With HSE, we obtain for the calcium nickel manganese oxide Ca7Ni12MnO32 (space group Cm) (remark: the magnetic order is undecided) a largest atomic moment of 4.10 μB and a magnetisation of 0.10 T.
With r²SCAN, we obtain for Fe5Si3O12 (space group Cc) a largest atomic moment of 3.93 μB, a magnetisation of 0.00 T and a lead of parallel spins over the best other order of -7 meV per magnetic atom.
Experimentally, Ru2CrGe (Fm-3m) has an ordered moment of 1.45 μB (Heusler, for Cr, powder neutron diffraction). With r²SCAN, we obtain for Heusler Ru2CrGe a largest atomic moment of 2.33 μB, a magnetisation of 0.00 T and a lead of parallel spins over the best other order of -62 meV per magnetic atom.
With HSE, we obtain for the hafnium vanadium oxide HfV2O6 (space group C2/m) (remark: the magnetic order is undecided) a largest atomic moment of 0.72 μB, a magnetisation of 0.00 T and a lead of parallel spins over the best other order of -1 meV per magnetic atom.